vdW-DF2 run on ZrCl4 on the clean W-terminated WC(0001) surface, coverage 1.14 per nm², reacted: split into ZrCl2 (on W) and 2 × Cl (on W), 2 Zr-Cl bonds opened (remark: the same calculation in r2SCAN+rVV10 missed its lab check; other products may be lower) finished: adsorption energy of the reacted state relative to the gas-phase molecule (negative if exothermic) = -1.53 eV
HSE06-D3//r²SCAN+rVV10 run on InMe3 adsorbed on InP(100)-(2×2), ending in P dimers with one H each, coverage 0.72 per nm², reacted: split into InC2H6 (on P) and CH3 (on P), 1 In-C bond opened (remark: not checked against measurements; other products may be lower) finished: adsorption energy of the reacted state relative to the gas-phase molecule (negative if exothermic) = -2.49 eV
HSE06-D3//r²SCAN+rVV10 run on CO2 on the GaN(0001) surface with 3/4 ML NH2 and 1/4 ML NH3 on the top Ga atoms, coverage 0.95 per nm², reacted: CH2NO2 (with NH2 from the surface, on Ga) (remark: not checked against measurements; the slab has an unscreened polarization field; other products may be lower) finished: adsorption energy of the reacted state relative to the gas-phase molecule (negative if exothermic) = -0.79 eV
r²SCAN+rVV10 run on bare Si(111)-(2×2) with adatoms and rest atoms, with adsorbed ZrCl4, coverage 0.65 per nm², reacted: split into ZrCl3 (on Si) and Cl (on Si), 1 Zr-Cl bond opened (remark: this method missed its lab check; other products may be lower) finished: adsorption energy of the reacted state relative to the gas-phase molecule (negative if exothermic) = -1.64 eV